First-principles data

Compound & Symmetry & measured & Functional & Remark & Result \\
\hline
orthorhombic La$_{4}$N$_{3}$F$_{3}$ & Pmma & - & HSE06 & - & theoretical least direct gap 1.02 eV \\
monoclinic ferric antimonate & P2/c & - & r²SCAN & - & volume 10.9 Å³/atom \\
triclinic AgCl$_{9}$ & P1 & - & PBE & - & density 2.11 g/cm³; energy above competing phases -19 meV/atom; cohesive energy 1.67 eV/atom \\
tetragonal TlCu$_{4}$S$_{3}$ & P4/mmm & - & HSE06 & - & density 6.45 g/cm³; energy above competing phases 30 meV/atom \\
monoclinic LaCo$_{6}$ & C2/m & - & PBE & - & largest atomic moment 1.63 μB; magnetisation 0.90 T; size of the spin polarisation at Fermi level 53 %; lead of parallel spins over the best other order 15 meV per magnetic atom \\
orthorhombic TlCu$_{2}$FeS$_{3}$ & Pma2 & - & r²SCAN & - & net moment 0.00 μB/atom \\
ReO2 & Pa-3 & - & PBE & - & shear modulus 119 GPa; Young's modulus 310 GPa \\
monoclinic Cs$_{2}$LiCr$_{3}$F$_{10}$ & C2/m & - & r²SCAN+U & the magnetic order is undecided & lead of parallel spins over the best other order -103.6 meV per magnetic atom \\
trigonal cobaltous fluoride & P$\bar{3}$m1 & CoF2 (P42/mnm): density = 4.46 g/cm³ (298 K) & r²SCAN+U & - & density 4.26 g/cm³ \\
orthorhombic EuScAl$_{2}$O$_{6}$ & Pmc2$_{1}$ & - & r²SCAN & - & energy of formation -3.39 eV/atom \\
Li2Cu(CN)3 & R3m & - & r²SCAN & - & theoretical least direct gap 2.02 eV \\
monoclinic KCuFeF$_{6}$ & Cc & - & HSE06 & - & theoretical least direct gap 4.57 eV; density 3.18 g/cm³ \\